Task: estimate the transition-state theory on r2SCAN+rVV10 result for the reaction O-H* + MoCl5 → O-MoCl4* + HCl at a full inhibitor layer of bis(dimethylamino)dimethylsilane (bound by SiMe2(NMe2)2 + H* → SiC4H12N* + C2H7N; 2.1 per nm²), less one molecule per cell, on amorphous SiO2 with 4.1 OH per nm² (1.45 nm² cell, gas at 10 Pa) (remark: not checked against measurements; one patch of a glass that a learned potential made; the reference layer relaxed to a lower form; the slab has a lower form; with estimated vibrations).
Answer: log10 of the net rate per site in s⁻¹, ignoring competing reactions (250 °C) -0.7, log10 of the net rate per site in s⁻¹, ignoring competing reactions (400 °C) -0.7 and log10 of the net rate per site in s⁻¹, ignoring competing reactions (550 °C) -0.6